First-principles data

GLLB-SC predicts that tetragonal Ba1 O9 Sr2 Ti3 [P4/mmm] (+3% equibiaxial strain in (100)) has a calculated lowest direct bandgap of 3.913 eV. HSE gives Mg2Zn3S2Se3 [Imm2] (+2% biaxial strain in the (010) plane, other dimensions held) a calculated lowest direct bandgap of 2.744 eV, a harmonic mean of the directional hole effective masses of 0.497 m_e, an E$_{strain}$ of 7.851 meV atom⁻¹ and a mean in-plane normal stress in the tension-positive convention of 2.624 GPa. LC-ωPBE gives 6H-Ba$_{4}$Ta$_{2}$O$_{9}$ [P6$_{3}$/m] (at a pressure of 12 GPa) a calculated lowest direct bandgap of 11.28 eV. LDA predicts that monoclinic Ag3 In1 O8 P2 [C2/m] has a calculated lowest direct bandgap of 1.611 eV.